Computed values

Hf4NbC5 (space group R-3m), N substituting for C (site 3 of 3), 1 in 20 by SevenNet-0 (machine-learned potential) -> ΔE_sub -1.5 eV